Simulation summary

amorphous InGaZnO4 (cooled at 3 K/ps), 16 O atoms (those within 4 Å of the defect) at an O vacancy holding one H (charge -1; as H on metal; the missing O was bonded to 3 In; nearest metals In at 1.6 Å, In at 2.1 Å, In at 2.2 Å, Ga at 2.9 Å and Ga at 3.5 Å) by r2SCAN (remark: not checked against measurements; a learned potential made the glass; metals trap two of the electrons, and in HSE06 such forms are almost never as stable as charge +1; without the cell's charged background, about 0.2 eV higher per unit of positive charge) => average initial-state O 1s BE shift vs. the same atoms in the defect-free cell 0.00 eV